First-principles data

compound, symmetry, case, functional, ionization potential [eV]
Sc1 Se3 Si1, #148, "sheet, 2-layer", HSE06+D3(BJ), 6.75
ordered InP₀.₄As₀.₄Sb₀.₂, #8, "(010) face, thickness t = 6.5 Å", PBEsol+D3, 4.92
As1 Ga1 Na1, #12, "(001) face, thickness t = 21.3 Å", HSE06 hybrid DFT, 3.04
As2 Sr3, #164, "(0001) face, thickness t = 13.5 Å", DFT (PBEsol), 3.07
Hf1 In2 O5, #63, "(001) face, thickness t = 16.1 Å", HISS+SOC, 7.42
Al2 Ga2 N1 P3, #8, "(010) face, thickness t = 3.7 Å", DFT (PBEsol), 5.92
Cl6 Cs1 V1, #216, "(110) face, thickness t = 7.1 Å", DFT-LDA, 7.18
Ag2HgSiSe3Te, Cm, "(010) surface, 16.7 Å film", r2SCAN+SOC, 5.72